DFT results

Within transition-state theory on r2SCAN+rVV10 (no better than guessing on published processes), the initial uptake of bis(ethylcyclopentadienyl)ruthenium after the inhibitor (dimethylamino)trimethylsilane (100 Pa; a full layer wherever it stays) on TiN(111), with a full layer of O in the places of the next N, and H on one O in three versus methylated amorphous SiO2 (a model of SiOCH), with 2.8 Si-CH3 and 1.4 OH per nm² (p_precursor = 10 Pa) (remark: this method missed its lab check on sticking probabilities; first steps on ideal surfaces, not a film's selectivity; one patch of a glass that a learned potential made; the slab may have a lower form; this approach missed its lab check on selectivity; uptake on oxidised TiN is rough) is found to have a log10 of the uptake rate on oxidised TiN over that on SiOCH (250 °C) of 9.0 and a log10 of the uptake rate on oxidised TiN over that on SiOCH (350 °C) of 6.9.